[HSE06 hybrid DFT] trigonal CsNpSeS in P-3m1: calculated direct band gap = 1.43 eV
[r2SCAN meta-GGA] tetragonal Mn2CrGa in P4/mmm: ε_2 at 0.5 eV excluding the intraband (Drude) term = 36, ε_2 at 0.75 eV excluding the intraband (Drude) term = 44, ε_2 at 1 eV excluding the intraband (Drude) term = 27, ε_2 at 1.25 eV excluding the intraband (Drude) term = 24, ε_2 at 1.5 eV excluding the intraband (Drude) term = 20, ε_2 at 2 eV excluding the intraband (Drude) term = 15
[r2SCAN meta-GGA] hexagonal La10In3Sn3 in P-62m: plasma frequency = 1.37 eV, v_F,rms = 2.01 ×10⁵ m/s, ρλ = 56.6 ×10⁻¹⁶ Ω m², minimum plasma energy ħω_p = 1.07 eV, maximum plasma energy ħω_p = 1.84 eV, ρλ product along the best axis = 34.0 ×10⁻¹⁶ Ω m²
[r2SCAN+rVV10] orthorhombic CH4N3Rb in Pnma: B/G ratio = 2.08, longitudinal sound velocity v_L = 4.16 km/s, transverse acoustic velocity = 2.25 km/s, Debye sound velocity v_D = 2.51 km/s, Debye characteristic temperature = 349 K, minimum lattice thermal conductivity = 1.0 W/m-K
[r2SCAN meta-GGA] monoclinic SrAg3In9 in C2/m: R(450 nm) = 80 %, R(550 nm) = 80 %, R(633 nm) = 79 %, R(650 nm) = 79 %
[r2SCAN meta-GGA] LaAsS3 in P21/m: energy above the convex hull = 7 meV atom⁻¹, energy of cohesion = 4.50 eV atom⁻¹, crystal density = 4.47 g/cm3
[r2SCAN+rVV10] monoclinic C12H12Br2N4O3 in P21: number of 2p electrons per carbon atom in filled states = 2.5, occupied C 2p band center relative to the valence band maximum = -5.52 eV, number of 1s electrons per hydrogen atom in filled states = 0.6, occupied H 1s band center relative to the valence band maximum = -5.95 eV, number of 2p electrons per oxygen atom in filled states = 4.7, occupied O 2p band center relative to the valence band maximum = -3.41 eV
[r2SCAN+rVV10] YCuTe2 in P2/m: hole effective mass m_h* at 4° from the (100) normal = 0.29 m_0, hole effective mass along the b axis = 0.54 m_0, hole effective mass m_h* at 4° from [001] = 0.59 m_0
[r2SCAN+rVV10] monoclinic TlPdAuCl6 in Cm: electron density-of-states effective mass = 5.3 m_0, effective density of states for electrons at T = 300 K = 3e+20 cm⁻³, energy of the next conduction band above the lowest one = 0.93 eV, hole eff. mass = 4.9 m_0, hole density-of-states effective mass = 9.7 m_0, N_v at 300 K = 7.6e+20 cm⁻³
[r2SCAN meta-GGA] cubic NiRuZnSn in F-43m: average Bader volume of Ni = 12.6 Å^3, average Bader volume of Ru = 17.4 Å^3, average Bader volume of Zn = 11.4 Å^3, average Bader volume of Sn = 15.6 Å^3
[r2SCAN meta-GGA] tetragonal Ca2PdAl7 in P-4m2: ε_1 at 633 nm = -0.36, absorptive part ε_2 of the complex permittivity for 633 nm light = 28
[r2SCAN meta-GGA] orthorhombic MgGa4 in Imma: ε_2 at 3 eV excluding the intraband (Drude) term = 7.7, ε_2 at 5 eV excluding the intraband (Drude) term = 1.9
[r2SCAN meta-GGA] Ca2Cu4AlGe3 in P-4m2 (remark: metallic, and in good metals electrons carry most of the heat): B/G ratio = 1.94, longitudinal sound velocity v_L = 5.12 km/s, transverse acoustic velocity = 2.83 km/s, Debye sound velocity v_D = 3.15 km/s, Debye characteristic temperature = 364 K, minimum lattice thermal conductivity = 0.90 W/m-K
[r2SCAN meta-GGA] orthorhombic BaGdO3 in Imma: EFG V_zz (Ba) = -6.46 ×10²¹ V/m², asymmetry parameter of the electric field gradient at Ba = 0.65, Ba quadrupolar coupling magnitude = 36.9 MHz, highest ν_NQR(Ba) = 19.7 MHz, EFG V_zz (Gd) = -3.77 ×10²¹ V/m², asymmetry parameter of the electric field gradient at Gd = 0.36
[r2SCAN meta-GGA] tetragonal Pt4ZnAl3 in I4/mmm: number of 5d electrons per platinum atom in filled states = 9.1, band center ε_5d − E_F of occupied Pt states = -4.58 eV, number of 3d electrons per zinc atom in filled states = 10, band center ε_3d − E_F of occupied Zn states = -8.15 eV, number of 3p electrons per aluminum atom in filled states = 2.3, band center ε_3p − E_F of occupied Al states = -5.37 eV
[r2SCAN+rVV10] orthorhombic PuIBrCl in Imm2: average Bader volume of Pu = 21.5 Å^3, average Bader volume of I = 49.9 Å^3, average Bader volume of Br = 39.7 Å^3, average Bader volume of Cl = 34.7 Å^3
[r2SCAN meta-GGA] orthorhombic Mn5Si3 in Cmmm: compression modulus = 112 GPa
[r2SCAN meta-GGA] La4YMg2 in R-3m: number of 5d electrons per lanthanum atom in filled states = 2.5, band center ε_5d − E_F of occupied La states = -0.93 eV, number of 4f electrons per lanthanum atom in filled states = 0.1, band center ε_4f − E_F of occupied La states = -0.56 eV, number of 4d electrons per yttrium atom in filled states = 2.0, band center ε_4d − E_F of occupied Y states = -0.91 eV
[HSE06 hybrid DFT] tetragonal CsRbPbCl4 in I4mm: calculated band gap = 3.35 eV
[r2SCAN meta-GGA] YPd7As2 in I4/mmm: number of 4d electrons per yttrium atom in filled states = 1.9, band center ε_4d − E_F of occupied Y states = -3.08 eV, number of 4d electrons per palladium atom in filled states = 9.2, band center ε_4d − E_F of occupied Pd states = -3.27 eV, number of 4s electrons per arsenic atom in filled states = 1.6, band center ε_4s − E_F of occupied As states = -12.26 eV
[r2SCAN+rVV10 shifted to the HSE06 gap] trigonal MgPuI6 in P-31m: refractive index at 589 nm (E ⊥ c) = 2.27, real part of the refractive index for E ∥ c at 589 nm = 2.34
[r2SCAN+rVV10] rhombohedral CsEr6CI12 in R-3: EFG V_zz (Cs) = -1.11 ×10²¹ V/m², asymmetry parameter of the electric field gradient at Cs = 0.00, Cs quadrupolar coupling magnitude = 0.092 MHz, highest ν_NQR(Cs) = 0.020 MHz, EFG V_zz (C) = 0.106 ×10²¹ V/m², asymmetry parameter of the electric field gradient at C = 0.00
[r2SCAN meta-GGA] monoclinic Na2PbRh2O6 in C2/m: nearest-neighbour Rh–O distance = 2.03 Å, nearest-neighbour Pb–O distance = 2.20 Å, nearest-neighbour Na–O distance = 2.32 Å
[r2SCAN meta-GGA] orthorhombic NbW2MoB4 in Amm2: plasma frequency = 5.33 eV, v_F,rms = 5.88 ×10⁵ m/s, ρλ = 11.0 ×10⁻¹⁶ Ω m², minimum plasma energy ħω_p = 5.28 eV, maximum plasma energy ħω_p = 5.41 eV, ρλ product along the best axis = 10.7 ×10⁻¹⁶ Ω m²